- AgCuNi2Y4Mg2 [Amm2, #38]: DFT (PBEsol) energy of formation -0.33 eV/atom
- TiZrSi2 [Pmc21, #26], (010) surface plane, 10.3 Å film: DFT (PBE) work function 3.74 eV
- RhLaSi3 [I4mm, #107]: DFT (PBEsol) volume 17.6 Å³/atom
- GeSi2N4 [P21/m, #11], (010) surface plane, 7.4 Å film: GLLB-SC calculated smallest direct gap 2.523 eV
- CoVSi [F-43m, #216], neutral vanadium-on-cobalt antisite defect, 24-atom cell, from the pure elements: DFT (PBE) defect formation energy 4.14 eV
- Zn2SeTe [P3m1, #156]: DFT (LDA) calculated widest gap near the Fermi level 0.545 eV, calculated gap between filled and empty levels 0.545 eV; vs measured: ZnSe0.5Te0.5 (alloy, F-43m): band gap 2.12 eV
- AlZnScO4 [R3m, #160], (11-20) surface plane, 8.0 Å film: DFT (r2SCAN) ionization energy 6.10 eV
- BiInS3 [Cm]: r²SCAN+D3(BJ) energy of formation -0.54 eV/atom